First-principles data

formula, symmetry, functional, calculated bandgap [eV]
BiSn7F32, P4/mmm, optB86b-vdW, 0.00